Computed values

r2SCAN gives tetragonal Pd2Cu9Zn5Sb2 [P4mm] a ρ_calc of 8.91 g/cm³, a decomposition energy ΔEd (compound minus competing phases) of 40 meV per atom, an energy of cohesion of 3.23 eV/atom and a density of states at the Fermi level of 0.31 per eV per atom.
BEEF-vdW, on RPBE's structures predicts that the (10-10) surface of IrPd7Bi2Sb6 [P-3m1] has a ΔE_ads of H* (DFT, BEEF-vdW) of -0.18 eV, a ΔE_ads of S* (DFT, BEEF-vdW) of -0.52 eV and an E_ads(H) − E_ads(S) (BEEF-vdW) of 0.34 eV.
HSE06 gives orthorhombic Li2ZnGaAlS5 [C222] a computed minimum direct band gap of 4.06 eV.
r2SCAN gives monoclinic Li23Nb8O32 [Cm] (remark: the magnetic order is undecided) a maximum local magnetic moment of 0.45 μB, a Js of 0.02 T and an E(lowest non-FM order) − E(FM) of 0.0 meV per magnetic atom.